Relaxed structures from a DFT study of Sn on In's site at the In core of the 90° Shockley partial in InP (F-43m)

They can include metastable forms and reference structures, such as a clean host or a free molecule. Learned potentials proposed many of the starting structures, and made any amorphous part.

The defect in the dipole's cell (In287P288Sn, charge -1), relaxed in r2SCAN:
576
Lattice="20.4103 -20.5032 0.021 22.9027 20.5032 -0.0398 0 0 16.707" pbc="T T T"
P 21.232 -17.519 0.044
In 23.614 -16.646 0.041
P 16.28 -14.088 0.033
P 23.516 -14.09 0.016
In 18.696 -13.238 0.026
P 11.412 -10.668 0.036
P 18.673 -10.675 0.014
In 13.838 -9.807 0.012
In 21.086 -9.821 0.005
In 8.946 -6.375 0.027
P 37.692 -3.915 0.011
P 8.85 -3.811 0.027
In 3.97 -2.988 0.038
P 39.778 -0.447 0.001
In 8.183 0.427 0.048
P 36.89 2.937 0.032
P 7.933 2.991 -0.008
In 39.297 3.851 0.014
P 24.595 6.425 -0.018
P 31.882 6.355 0.024
P 17.439 6.45 -0.013
In 34.306 7.247 0.008
In 19.832 7.295 -0.016
In 27.02 7.265 -0.013
P 19.835 9.844 -0.004
P 27.049 9.828 -0.007
In 15.044 10.643 0.008
In 22.235 10.694 -0.008
In 29.47 10.678 0.005
P 22.184 13.248 0.002
P 29.437 13.246 -0.005
In 17.392 14.046 -0.005
In 24.588 14.099 -0.003
P 24.467 16.655 -0.001
In 19.641 17.498 0
P 3.609 -0.44 0.095
In 1.187 0.435 0.074
In 31.884 3.767 0.062
P 15.005 13.185 0.051
In 33.203 -3.08 0.22
In 14.555 0.592 0.191
P 33.945 -0.612 0.838
In 12.066 0.596 1.456
P 35.971 -0.615 1.811
P 12.75 -3.723 1.935
P 29.991 -0.495 1.913
In 12.668 -6.306 2.039
P 27.214 -3.865 2.039
In 29.615 -3.039 2.039
P 22.931 -0.426 2.036
In 25.376 0.446 1.954
P 11.428 3.032 2.017
P 25.704 2.993 2.037
In 28.166 3.816 2.038
In 13.791 3.946 2.042
In 9.067 7.287 2.03
P 17.631 -17.508 2.134
In 20.033 -16.649 2.13
P 19.912 -14.094 2.111
P 27.086 -14.057 2.073
In 15.021 -13.275 2.12
In 22.314 -13.238 2.103
P 15.03 -10.69 2.107
P 22.283 -10.683 2.09
P 29.449 -10.68 2.066
In 31.862 -9.898 2.071
In 10.21 -9.767 2.127
In 17.456 -9.829 2.104
In 24.683 -9.823 2.083
P 31.843 -7.368 2.065
P 17.51 -7.26 2.102
P 24.716 -7.269 2.073
P 10.226 -7.176 2.114
In 19.936 -6.405 2.087
In 27.117 -6.42 2.063
P 5.227 -3.825 2.134
P 20.087 -3.844 2.086
In 36.511 -3.124 2.115
In 22.513 -2.967 2.057
In 15.278 -2.93 2.057
P 15.903 -0.443 2.113
In 18.276 0.433 2.098
In 40.861 0.443 2.11
P 4.395 2.977 2.097
P 18.505 2.989 2.071
In 35.54 3.705 2.099
In 6.749 3.905 2.06
In 20.899 3.864 2.07
P 35.501 6.312 2.087
P 21 6.421 2.077
P 28.24 6.388 2.066
P 13.844 6.475 2.07
In 30.675 7.237 2.113
In 16.25 7.273 2.078
In 23.405 7.281 2.077
P 16.244 9.813 2.093
P 23.432 9.84 2.085
P 30.701 9.822 2.093
In 18.632 10.681 2.089
In 25.845 10.692 2.086
P 18.575 13.23 2.102
P 25.81 13.254 2.09
In 20.964 14.093 2.09
In 28.225 14.115 2.093
P 20.833 16.646 2.096
In 23.219 17.509 2.083
P 22.868 20.059 2.085
In 34.227 -6.542 2.19
In 7.646 -2.928 2.163
In 4.808 0.436 2.174
P 33.02 2.881 2.208
P 34.163 -4.014 2.342
P 7.259 -0.383 2.263
In 32.307 0.402 2.516
P 12.317 -0.424 3.845
In 28.81 0.417 3.976
P 30.621 -4.088 4.107
P 23.666 -3.852 4.143
In 26.072 -2.988 4.122
In 11.639 -2.889 4.094
P 26.419 -0.442 4.093
P 39.566 -0.436 4.116
In 37.067 0.407 4.121
P 29.348 2.939 4.148
P 14.926 2.974 4.113
P 22.085 2.991 4.15
In 10.269 3.937 4.118
In 24.509 3.852 4.137
P 10.261 6.474 4.114
P 21.228 -17.523 4.216
In 23.62 -16.66 4.207
P 16.269 -14.11 4.203
P 23.503 -14.108 4.191
In 18.686 -13.254 4.197
In 25.895 -13.252 4.179
P 11.415 -10.681 4.206
P 18.67 -10.691 4.186
P 25.848 -10.704 4.171
In 28.245 -9.875 4.159
In 13.828 -9.775 4.186
In 21.082 -9.834 4.179
P 21.129 -7.276 4.169
P 28.236 -7.339 4.153
P 13.856 -7.186 4.16
In 30.652 -6.603 4.158
In 16.306 -6.369 4.185
In 23.535 -6.408 4.158
In 9.027 -6.249 4.209
P 37.666 -3.876 4.244
P 16.425 -3.803 4.188
P 9.066 -3.638 4.216
In 3.932 -2.997 4.209
In 18.894 -2.964 4.169
P 3.544 -0.451 4.2
P 19.354 -0.432 4.224
In 1.129 0.428 4.202
In 14.714 0.403 4.187
In 21.788 0.439 4.159
P 36.843 2.964 4.175
P 7.881 3.096 4.156
In 17.315 3.841 4.152
In 39.276 3.827 4.168
P 17.407 6.398 4.168
P 24.616 6.416 4.154
P 31.869 6.361 4.223
In 34.306 7.228 4.181
In 12.658 7.29 4.158
In 19.801 7.267 4.166
In 27.04 7.269 4.157
P 12.642 9.822 4.156
P 19.817 9.823 4.179
P 27.079 9.841 4.166
In 15.052 10.618 4.191
In 22.217 10.684 4.173
In 29.501 10.72 4.179
P 15.021 13.148 4.236
P 22.164 13.24 4.182
P 29.508 13.305 4.172
In 17.377 14.076 4.196
In 24.566 14.091 4.174
P 24.433 16.647 4.175
In 19.611 17.526 4.173
In 31.841 3.78 4.286
In 32.917 -3.144 4.408
In 8.369 0.581 4.402
P 32.194 -0.656 4.921
In 10.855 0.588 5.652
P 30.157 -0.669 5.854
P 29.444 -10.691 6.248
In 27.092 -6.46 6.243
P 20.097 -3.85 6.245
P 27.152 -3.909 6.22
In 29.553 -3.16 6.18
In 22.522 -2.979 6.24
P 36.049 -0.454 6.249
P 22.942 -0.44 6.244
In 40.776 0.422 6.234
In 25.356 0.451 6.224
P 11.441 3.034 6.177
P 18.483 2.982 6.244
P 25.69 2.997 6.234
In 20.893 3.846 6.236
In 28.14 3.837 6.225
In 13.83 3.866 6.215
P 13.839 6.418 6.229
P 20.997 6.407 6.248
In 9.065 7.273 6.212
In 23.405 7.266 6.242
P 22.835 20.073 6.238
P 17.591 -17.52 6.302
In 20.002 -16.669 6.297
P 19.894 -14.109 6.289
P 27.082 -14.074 6.278
In 22.298 -13.255 6.278
In 15.06 -13.236 6.293
P 15.046 -10.663 6.27
P 22.267 -10.698 6.27
In 31.85 -9.884 6.268
In 10.216 -9.781 6.298
In 17.47 -9.822 6.273
In 24.666 -9.841 6.258
P 31.829 -7.355 6.271
P 17.523 -7.26 6.258
P 24.69 -7.289 6.251
P 10.229 -7.187 6.293
In 34.221 -6.526 6.331
In 19.946 -6.406 6.257
In 12.667 -6.308 6.272
P 5.203 -3.854 6.282
P 12.739 -3.72 6.273
In 36.44 -2.988 6.318
In 7.609 -2.933 6.279
In 15.246 -2.915 6.298
P 6.997 -0.441 6.34
In 4.63 0.424 6.316
In 18.119 0.437 6.297
P 4.382 2.979 6.278
In 35.625 3.819 6.304
In 6.751 3.884 6.264
P 28.235 6.403 6.253
P 35.549 6.393 6.27
In 16.233 7.262 6.259
In 30.669 7.253 6.304
P 16.237 9.806 6.285
P 23.43 9.826 6.254
P 30.699 9.832 6.275
In 18.622 10.685 6.266
In 25.843 10.675 6.254
P 18.566 13.235 6.287
P 25.8 13.236 6.255
In 20.951 14.109 6.265
In 28.212 14.093 6.252
P 20.814 16.664 6.267
In 23.202 17.524 6.258
P 34.144 -4.007 6.418
P 15.655 -0.377 6.409
P 33.188 2.966 6.36
In 33.624 0.452 6.69
P 10.583 -0.444 8.029
In 29.172 0.397 8.137
P 26.648 -0.442 8.224
P 25.855 -10.683 8.35
In 28.255 -9.851 8.334
P 28.255 -7.312 8.336
P 13.89 -7.235 8.336
In 23.538 -6.402 8.343
P 30.653 -3.967 8.312
P 16.482 -3.847 8.34
P 23.684 -3.843 8.331
In 18.928 -2.986 8.341
In 26.096 -2.964 8.316
In 11.273 -2.915 8.265
P 19.355 -0.451 8.335
P 39.669 -0.436 8.349
In 21.765 0.441 8.315
P 7.944 2.978 8.329
P 22.071 2.991 8.328
P 29.406 2.952 8.281
P 15.006 3.11 8.329
In 10.3 3.905 8.267
In 17.383 3.911 8.337
In 24.495 3.859 8.322
P 10.259 6.445 8.294
P 24.6 6.417 8.337
P 17.441 6.452 8.346
In 12.661 7.261 8.314
In 19.832 7.298 8.337
In 27.026 7.255 8.344
P 12.648 9.796 8.323
P 19.834 9.846 8.349
P 27.052 9.82 8.348
In 22.232 10.7 8.341
P 29.439 13.241 8.35
P 22.177 13.255 8.346
In 24.58 14.104 8.342
P 24.456 16.659 8.337
P 21.212 -17.527 8.385
In 23.598 -16.66 8.373
P 16.271 -14.104 8.385
P 23.502 -14.106 8.368
In 18.684 -13.248 8.378
In 25.887 -13.227 8.355
P 11.416 -10.683 8.39
P 18.667 -10.683 8.367
In 13.838 -9.811 8.367
In 21.079 -9.827 8.358
P 21.127 -7.266 8.352
In 30.654 -6.496 8.351
In 8.948 -6.376 8.382
In 16.33 -6.402 8.352
P 37.628 -3.853 8.409
P 8.853 -3.814 8.383
In 3.96 -2.986 8.375
P 3.554 -0.444 8.439
In 37.189 0.34 8.435
In 1.119 0.423 8.381
In 8.208 0.412 8.396
P 36.858 2.926 8.375
In 31.891 3.759 8.44
In 39.26 3.827 8.363
P 31.886 6.349 8.387
In 34.316 7.224 8.375
In 15.038 10.657 8.37
In 29.473 10.673 8.367
P 14.986 13.197 8.42
In 17.353 14.107 8.367
In 19.588 17.523 8.356
In 33.003 -3.065 8.492
In 14.561 0.6 8.543
P 33.654 -0.705 8.872
In 12.067 0.609 9.793
P 12.755 -3.724 10.285
P 29.981 -0.511 10.346
In 25.403 0.434 10.313
P 27.092 -14.081 10.433
P 22.277 -10.686 10.444
P 29.452 -10.682 10.419
In 31.865 -9.884 10.426
In 24.676 -9.828 10.438
P 31.852 -7.355 10.421
P 24.705 -7.276 10.431
In 19.938 -6.406 10.442
In 27.106 -6.43 10.422
In 12.671 -6.309 10.392
P 27.195 -3.878 10.41
P 20.094 -3.845 10.441
In 22.522 -2.968 10.417
In 29.593 -3.043 10.406
In 15.284 -2.939 10.408
P 22.947 -0.428 10.392
In 40.858 0.43 10.427
P 4.383 2.985 10.444
P 11.43 3.042 10.358
P 18.505 2.986 10.425
P 25.714 2.985 10.395
In 28.181 3.801 10.396
In 6.747 3.878 10.378
In 20.901 3.861 10.421
In 13.794 3.953 10.391
P 21.002 6.418 10.426
P 28.247 6.377 10.422
P 13.842 6.482 10.424
In 9.068 7.286 10.374
In 16.247 7.282 10.433
In 23.406 7.283 10.425
P 23.434 9.843 10.432
In 18.628 10.692 10.436
In 25.846 10.698 10.433
P 18.57 13.239 10.44
P 25.811 13.262 10.434
In 20.958 14.1 10.434
In 28.226 14.124 10.439
P 20.829 16.648 10.427
In 23.213 17.509 10.422
P 22.868 20.057 10.42
P 17.615 -17.516 10.481
In 20.014 -16.657 10.473
P 19.908 -14.098 10.462
In 15.019 -13.284 10.476
In 22.306 -13.242 10.451
P 15.032 -10.696 10.46
In 10.214 -9.779 10.48
In 17.456 -9.831 10.457
P 17.512 -7.261 10.455
P 10.23 -7.185 10.466
In 34.218 -6.439 10.541
P 5.229 -3.81 10.477
In 7.657 -2.938 10.518
In 36.481 -2.878 10.503
P 15.899 -0.449 10.467
P 36.031 -0.397 10.549
In 4.76 0.447 10.512
In 18.275 0.43 10.451
In 35.574 3.651 10.492
P 35.511 6.282 10.452
In 30.686 7.219 10.482
P 16.24 9.823 10.451
P 30.705 9.81 10.454
P 34.148 -3.913 10.623
P 7.243 -0.37 10.64
P 33.052 2.835 10.559
In 32.393 0.314 10.774
P 12.299 -0.427 12.195
In 11.649 -2.905 12.445
In 28.815 0.42 12.374
In 37.415 0.413 12.443
In 10.278 3.948 12.446
P 23.503 -14.098 12.542
In 18.702 -13.238 12.55
In 25.897 -13.25 12.526
P 18.678 -10.678 12.541
P 25.856 -10.702 12.523
In 28.252 -9.867 12.51
In 13.829 -9.78 12.537
In 21.088 -9.826 12.533
P 21.134 -7.269 12.526
P 28.248 -7.331 12.509
P 13.858 -7.19 12.512
In 30.662 -6.58 12.508
In 16.308 -6.372 12.539
In 23.539 -6.402 12.517
P 30.647 -4.066 12.471
P 37.7 -3.868 12.539
P 16.429 -3.807 12.54
P 23.673 -3.848 12.509
In 18.897 -2.966 12.521
In 26.081 -2.988 12.497
P 3.541 -0.451 12.548
P 26.423 -0.442 12.471
In 1.129 0.434 12.535
In 14.713 0.404 12.537
In 21.787 0.44 12.505
P 29.36 2.939 12.515
P 14.921 2.973 12.463
P 22.086 2.991 12.502
P 7.877 3.082 12.519
In 17.315 3.84 12.504
In 24.51 3.855 12.484
In 39.301 3.855 12.534
P 17.406 6.397 12.518
P 24.615 6.42 12.504
P 10.254 6.479 12.469
In 34.313 7.216 12.529
In 12.658 7.296 12.511
In 19.802 7.264 12.513
In 27.038 7.274 12.503
P 12.642 9.83 12.513
P 19.821 9.819 12.519
P 27.077 9.847 12.515
In 15.046 10.652 12.54
In 22.218 10.685 12.52
In 29.5 10.723 12.529
P 22.168 13.24 12.522
P 29.505 13.311 12.522
In 17.386 14.095 12.535
In 24.569 14.093 12.521
P 24.438 16.648 12.516
In 19.655 17.521 12.532
P 21.222 -17.518 12.563
In 23.609 -16.647 12.554
P 16.292 -14.087 12.559
P 11.417 -10.69 12.561
In 9.028 -6.262 12.558
P 9.075 -3.644 12.566
In 3.934 -2.996 12.555
P 19.354 -0.434 12.575
P 39.837 -0.435 12.579
P 36.907 2.963 12.578
In 31.88 3.716 12.641
P 31.886 6.318 12.585
P 15.018 13.187 12.574
In 32.949 -3.103 12.729
Sn 8.409 0.59 12.739
P 32.286 -0.618 13.362
In 11.008 0.597 14.089
P 30.216 -0.632 14.244
In 29.608 -3.117 14.545
P 36.246 -0.463 14.539
P 11.42 3.065 14.531
P 19.911 -14.091 14.644
P 27.089 -14.069 14.625
In 15.07 -13.227 14.642
In 22.312 -13.239 14.636
P 15.05 -10.656 14.624
P 22.28 -10.682 14.624
P 29.454 -10.676 14.602
In 31.86 -9.86 14.624
In 10.215 -9.78 14.645
In 17.474 -9.817 14.627
In 24.68 -9.824 14.609
P 17.524 -7.256 14.614
P 24.71 -7.272 14.606
P 31.852 -7.326 14.622
P 10.229 -7.186 14.645
In 19.947 -6.404 14.613
In 27.115 -6.441 14.599
In 12.67 -6.315 14.623
P 27.204 -3.89 14.587
P 5.21 -3.835 14.636
P 20.093 -3.849 14.601
P 12.745 -3.724 14.624
In 22.516 -2.976 14.596
In 36.533 -3.011 14.625
In 7.625 -2.938 14.62
P 7.014 -0.41 14.636
P 22.924 -0.436 14.598
In 18.117 0.437 14.647
In 25.328 0.464 14.572
In 40.965 0.455 14.645
P 4.373 2.998 14.629
P 18.482 2.981 14.596
P 25.686 3.007 14.586
In 20.891 3.849 14.585
In 6.742 3.891 14.647
In 13.838 3.864 14.569
In 28.134 3.857 14.566
P 13.834 6.415 14.582
P 20.997 6.41 14.598
P 28.231 6.418 14.602
P 35.556 6.408 14.632
In 30.672 7.249 14.64
In 9.071 7.286 14.573
In 16.231 7.261 14.606
In 23.404 7.272 14.591
P 16.236 9.807 14.624
P 23.431 9.832 14.605
P 30.699 9.831 14.622
In 18.629 10.669 14.609
In 25.844 10.684 14.604
P 18.586 13.216 14.612
P 25.804 13.247 14.607
In 20.971 14.091 14.619
In 28.217 14.106 14.605
P 20.853 16.642 14.621
In 23.236 17.515 14.619
P 22.966 20.071 14.636
P 17.628 -17.506 14.672
In 20.029 -16.649 14.66
In 34.244 -6.489 14.683
In 15.253 -2.917 14.651
In 4.617 0.449 14.651
In 35.671 3.841 14.652
P 34.201 -3.95 14.761
P 15.651 -0.377 14.759
P 33.247 2.922 14.75
In 33.913 0.431 15.064
P 10.557 -0.456 16.384
In 29.113 0.434 16.452
In 11.276 -2.936 16.615
P 26.616 -0.428 16.572
In 37.373 0.392 16.617
P 29.393 2.977 16.627
In 25.898 -13.2 16.704
P 25.877 -10.653 16.697
In 28.281 -9.813 16.689
P 21.133 -7.261 16.705
P 28.306 -7.263 16.688
P 13.889 -7.233 16.691
In 16.329 -6.4 16.707
In 23.544 -6.398 16.694
In 30.71 -6.426 16.701
P 30.791 -3.866 16.673
P 16.477 -3.845 16.698
P 23.687 -3.838 16.682
In 18.921 -2.984 16.696
In 26.097 -2.957 16.659
P 19.348 -0.45 16.687
In 21.751 0.448 16.667
P 22.065 2.996 16.681
P 15.002 3.105 16.683
In 10.29 3.91 16.653
In 17.38 3.909 16.689
In 24.488 3.869 16.671
P 10.258 6.449 16.652
In 12.663 7.259 16.671
P 12.651 9.794 16.674
